At the r2SCAN level, a neutral native Mg interstitial (Mg_i) in Mg4Au2In (R-3m) (28-atom cell) shows a density of states within about 0.4 eV of the Fermi energy of 0.292 states/eV per atom.
At the r2SCAN level, the (100) surface of TlFeSe2 (C2/m) (5.1 Å film) shows a density of states within about 0.2 eV of the Fermi energy of 0.372 states/eV per atom, a spin polarisation in the vicinity of the Fermi level of 67.20 % and a max. atomic spin moment ms of 2.540 μ_B.
At the HSE06 level, a (110)-oriented surface of CuBiSF2 (Cmcm) (3.7 Å film) shows a calculated energy gap of 3.61 eV.
According to r2SCAN, a (010)-oriented surface of Ni4InSb (Cmcm) (8.7 Å film) has a surface energy σ of 1.39 J/m².
At the SevenNet-l3i5 (machine-learned potential) level, Co incorporated on the Pt sublattice (Co_Pt) in Sr5PtAg2 (P-1) (1 in 4) shows an energy of substitution of 2.99 eV.
At the r2SCAN+D3(BJ)-ATM level, RbNbAsO5Cl (P4/nmm) shows a ΔEf of -2.14 eV per atom.
According to PET-OMAD-S (machine-learned potential), LaAg2Sn2 (I4/mmm) (remark: without LO-TO splitting) has a highest phonon wavenumber at q = 0 (without LO–TO splitting) of 196 cm⁻¹.
According to HSE06, a neutral Al vacancy in Hf3Rh2NiInAl2 (Cm) (27-atom cell, from the pure elements) (remark: doubtful: it includes the strain energy of another functional's geometry) has an E_form of 3.33 eV.